DFT results

Calculations on a neutral B monovacancy (VB) (site 2 of 4) in GaB$_2$P$_3$ [P3m1, #156] (48-atom simulation cell) with SCAN+rVV10 yield a theoretical HOMO-LUMO energy gap ΔE$_{HL}$ of 0.000 eV. With PBEsol+SOC, we obtain for Ni$_3$Cu$_5$ intermetallic [Cmmm, #65] (remark: doubtful: the average over energy may be far from the value at the Fermi level itself, and can even change the other way) a near-Fermi-level density of states (DOS, window half-width ≈ 0.4 eV) of 1.072 states/eV per atom. Calculations on the (110) facet of Pt$_4$AuCu intermetallic [P4/mmm, #123] (9.8 Å thick) with EAM (force field) yield a specific surface energy of 2.04 J/m². Calculations on SrAc$_2$S$_2$H$_4$(100) surface [I4/mmm, #139] (6.2 Å thick) with HSE yield an electron affinity of 2.55 eV. Calculations on Ta$_2$MoCo$_8$Ni intermetallic [P3m1, #156] with MVS yield a near-Fermi-level density of states (DOS, window half-width ≈ 0.4 eV) of 1.111 states/eV per atom, a DOS spin polarization near E$_F$ of -39.85 % and a largest local spin magnetic moment μ$_{spin}$ of 1.925 Bohr magnetons. Calculations on As substituting for P in BaCu2P4 [Fddd] (1 in 24) with HSE yield a substitutional energy of 0.23 eV. Calculations on the zirconium vanadium oxide ZrVO$_4$ [P2/c, #13] with SOGGA11 yield a largest local spin magnetic moment μ$_{spin}$ of 0.928 Bohr magnetons. With HSE, we obtain for Cd$_2$ZnSeTe$_2$(100) surface [Cmc2$_1$, #36] (13.2 Å thick) an electron affinity of 3.72 eV. With r2SCAN+rVV10, we obtain for a Ru-on-Co substitution (RuCo) in cobalt palladium germanide CoPdGe$_4$ [R-3m, #166] (1/4 substitution) a substitutional energy of -0.03 eV. With GGA-PBEsol, we obtain for Fe$_2$Pt$_9$Au intermetallic [P4/mmm, #123] a near-Fermi-level density of states (DOS, window half-width ≈ 0.4 eV) of 0.949 states/eV per atom, a DOS spin polarization near E$_F$ of -23.13 % and a largest local spin magnetic moment μ$_{spin}$ of 3.261 Bohr magnetons. Calculations on the (100) surface of VPd [P4/nmm] (18.3 Å film) with r²SCAN yield a nearest-neighbor distance averaged over all atoms of 2.530 angstrom, a slab thickness d between the centres of the outermost atoms of 16.94 angstrom and a minimum atomic pair distance r$_{min}$ of 2.378 angstrom. With r²SCAN, we obtain for Al$_5$GaSi$_6$P$_6$ [Cm, #8] a ΔH$_f$ of -0.42 eV atom⁻¹. As measured, CeC2 (I4/mmm) has a work function of 2.49 eV. Calculations on CaC2-type CeC$_2$(110) surface (7.9 Å thick) with r²SCAN yield a vacuum work function of 2.62 eV. Calculations on Ca2Pb2Te3S [I4/mmm] with HSE yield a volume per atom of 31.7 Å3/atom. With MVS, we obtain for a 2D form of cadmium bromide CdBr$_2$ [R-3m, #166] (4 layers thick) an effective mass of electrons of 0.34 m0. Calculations on the (010) facet of MnFe$_2$Co$_3$ intermetallic [Cmmm, #65] (8.0 Å thick) with GGA-PBEsol yield a near-Fermi-level density of states (DOS, window half-width ≈ 0.2 eV) of 1.127 states/eV per atom, a DOS spin polarization near E$_F$ of -26.98 % and a largest local spin magnetic moment μ$_{spin}$ of 3.161 Bohr magnetons. Calculations on the (101) surface of MgTaN2 [I41/amd] (11.5 Å film) with GGA-PBEsol yield a vacuum work function of 2.95 eV. Calculations on a Ta-on-Nb substitution (TaNb) in niobium carbide Nb$_2$C [Pbcn, #60] (1/16 substitution) with rev-vdW-DF2 yield a near-Fermi-level density of states (DOS, window half-width ≈ 0.4 eV) of 0.550 states/eV per atom. With HSE, we obtain for Rh2Au3Zn4 [P-3m1] (remark: doubtful: it includes the strain energy of another functional's geometry) a ΔH$_f$ of -0.36 eV atom⁻¹. Calculations on the magnesium titanium indium carbide MgTi$_4$InC$_2$ [P-6m2, #187] with GGA-PBEsol yield a near-Fermi-level density of states (DOS, window half-width ≈ 0.4 eV) of 0.591 states/eV per atom. Calculations on the indium gallium aluminum antimonide InGaAlSb$_3$ [P2, #3] with r²SCAN yield an a-axis lattice constant of 6.290 angstrom, a unit-cell edge length b of 6.309 angstrom and a c-axis lattice parameter of 9.900 angstrom. With r²SCAN, we obtain for a Ca-on-Ga substitution (CaGa) in GaSb-I (1/16 substitution) an a-axis lattice constant of 6.191 angstrom, a mean distance between the dopant and its 4 nearest neighbours of 2.967 angstrom and an atomic volume change ΔΩ/Ω$_0$ of 2.929 %. Calculations on Ga substituting for Ge in SrGeBr4 [C2] (1 in 6) with OFR2 yield a net spin magnetization integrated over the cell of 0.999 Bohr magnetons and a largest local spin magnetic moment μ$_{spin}$ of 0.363 Bohr magnetons. With SG4, we obtain for neutral antisite Cd on the Sn sublattice (CdSn) in lead cadmium tin sulfide Pb$_3$CdSn$_2$S$_6$ [P-1, #2] (36-atom host supercell, chemical potentials taken from the elemental phases) (remark: doubtful: it includes the strain energy of another functional's geometry) a formation energy of 0.03 eV.